Calculated properties

Task: estimate the r2SCAN result for α-BeO (+1.5% biaxial (11$\bar{2}$0) strain at constant perpendicular cell length).
Answer: E$_{strain}$ 4.779 meV atom⁻¹ and ⟨σ$_{∥}$⟩ (tension positive) 7.901 GPa

Q: What does MEAM (force field) give for cubic AlN [F$\bar{4}$3m] (uniaxial strain ∥ [111]: -1.5%, transverse dimensions constant)?
A: The E$_{strain}$ is 2.752 meV atom⁻¹ and the applied uniaxial stress (σ > 0 for tension) is -5.712 GPa.

Task: estimate the MACE-MPA-0 (machine-learned potential) result for Fe$_{4}$HfSi$_{3}$ [P4/mmm] (-3% biaxial (001) strain at constant perpendicular cell length).
Answer: E$_{strain}$ 42.05 meV atom⁻¹ and ⟨σ$_{∥}$⟩ (tension positive) -21.53 GPa

Q: What does PET-OMat-S (machine-learned potential) give for Ti$_{2}$Pd$_{2}$GeSi [R3m] (-1.2% (0001) biaxial strain)?
A: The E$_{strain}$ is 4.251 meV atom⁻¹ and the ⟨σ$_{∥}$⟩ (tension positive) is -3.327 GPa.

Task: estimate the SCAN+rVV10 result for TlGaSSe [P6$_{3}$mc] (+2.4% (0001) biaxial strain).
Answer: E$_{strain}$ 8.761 meV atom⁻¹ and ⟨σ$_{∥}$⟩ (tension positive) 2.289 GPa

Task: estimate the PBEsol result for Mg$_{2}$CdZn$_{2}$Se$_{5}$ [R3m] (+1.5% (0001) biaxial strain).
Answer: E$_{strain}$ 3.305 meV atom⁻¹ and ⟨σ$_{∥}$⟩ (tension positive) 1.395 GPa

Q: What does r2SCAN give for ordered Si$_{0.5}$Ge$_{0.25}$Sn$_{0.25}$ [R3m] (+0.8% (0001) biaxial strain)?
A: The E$_{strain}$ is 1.490 meV atom⁻¹ and the ⟨σ$_{∥}$⟩ (tension positive) is 1.328 GPa.

Task: estimate the PBEsol result for wurtzite GaP [P63mc] (+0.75% biaxial strain in the (10-10) plane).
Answer: E$_{strain}$ 1.295 meV atom⁻¹ and ⟨σ$_{∥}$⟩ (tension positive) 1.363 GPa

Task: estimate the optB88-vdW result for Na$_{2}$PdH$_{6}$ [Fm$\bar{3}$m] (uniaxial strain ∥ [001]: +3%, transverse dimensions constant).
Answer: E$_{strain}$ 0.820 meV atom⁻¹ and applied uniaxial stress (σ > 0 for tension) 1.249 GPa

Q: What does SevenNet-l3i5+D3(BJ) (machine-learned potential) give for Mg2CdHgTe4 [P3m1] (+2% biaxial strain in the (0001) plane)?
A: The E$_{strain}$ is 4.705 meV atom⁻¹ and the ⟨σ$_{∥}$⟩ (tension positive) is 1.091 GPa.

Q: What does r2SCAN give for Rb$_{2}$PdF$_{3}$Cl [Amm2] (applied [001]–[010] shear of +4.5%)?
A: The E$_{strain}$ is 1.895 meV atom⁻¹ and the shear stress τ is 0.602 GPa.

Task: estimate the r2SCAN result for CuInSiS$_{4}$ [I$\bar{4}$] (+1% (001) biaxial strain).
Answer: E$_{strain}$ 0.583 meV atom⁻¹ and ⟨σ$_{∥}$⟩ (tension positive) 0.429 GPa

Task: estimate the MACE-MPA-0 (machine-learned potential) result for Cs2CaCl2I2 [I4/mmm] (-1.5% uniaxial strain along [100]).
Answer: E$_{strain}$ 0.925 meV atom⁻¹ and applied uniaxial stress (σ > 0 for tension) -0.476 GPa

Task: estimate the r²SCAN+rVV10 result for Ca3Tl3SeS2Cl3 [Cm] (-1% uniaxial strain along [100]).
Answer: E$_{strain}$ 0.387 meV atom⁻¹ and applied uniaxial stress (σ > 0 for tension) -0.439 GPa

Q: What does PBEsol give for Al$_{5}$C$_{3}$N [P6$_{3}$mc] (+2% (0001) biaxial strain)?
A: The E$_{strain}$ is 11.60 meV atom⁻¹ and the ⟨σ$_{∥}$⟩ (tension positive) is 7.886 GPa.

Task: estimate the rigid-ion Morse (force field) result for ordered Mg$_{0.8}$Zn$_{0.2}$O [Immm] (-2% (010) biaxial strain).
Answer: E$_{strain}$ 8.540 meV atom⁻¹ and ⟨σ$_{∥}$⟩ (tension positive) -7.636 GPa

Task: estimate the optB86b-vdW result for chalcopyrite AgGaSe$_{2}$ (under uniaxial strain of +0.8% in the [110] direction).
Answer: E$_{strain}$ 0.228 meV atom⁻¹ and applied uniaxial stress (σ > 0 for tension) 0.385 GPa

Q: What does rev-vdW-DF2 give for fluorite CdF$_{2}$ [Fm$\bar{3}$m] (under uniaxial strain of -0.75% in the [111] direction)?
A: The E$_{strain}$ is 0.221 meV atom⁻¹ and the applied uniaxial stress (σ > 0 for tension) is -0.445 GPa.

Task: estimate the WC result for zinc blende SiC (-0.5% (111) biaxial strain).
Answer: E$_{strain}$ 1.094 meV atom⁻¹ and ⟨σ$_{∥}$⟩ (tension positive) -3.032 GPa

Q: What does r²SCAN+D3(BJ) give for Sn$_{3}$SeS$_{5}$ [P3m1] (+1.5% biaxial (0001) strain at constant perpendicular cell length)?
A: The E$_{strain}$ is 5.272 meV atom⁻¹ and the ⟨σ$_{∥}$⟩ (tension positive) is 2.312 GPa.

Q: What does LDA give for Ca2LaNbO6 [R3] (-1% biaxial strain in the (0001) plane)?
A: The E$_{strain}$ is 2.325 meV atom⁻¹ and the ⟨σ$_{∥}$⟩ (tension positive) is -2.650 GPa.

Q: What does r2SCAN give for Hg$_{3}$SeTe$_{2}$ [I$\bar{4}$m2] (under uniaxial strain of -1.5% in the [100] direction)?
A: The E$_{strain}$ is 0.876 meV atom⁻¹ and the applied uniaxial stress (σ > 0 for tension) is -0.576 GPa.

Q: What does BEEF-vdW give for InSbSeTe$_{2}$ [C2/m] (under uniaxial strain of +2% in the [010] direction)?
A: The E$_{strain}$ is 1.745 meV atom⁻¹ and the applied uniaxial stress (σ > 0 for tension) is 0.849 GPa.

Q: What does PET-MAD-S 1.6 (machine-learned potential) give for In2Al2N3As [Pm] (-3% biaxial strain in the (001) plane, other dimensions held)?
A: The E$_{strain}$ is 26.60 meV atom⁻¹ and the ⟨σ$_{∥}$⟩ (tension positive) is -9.997 GPa.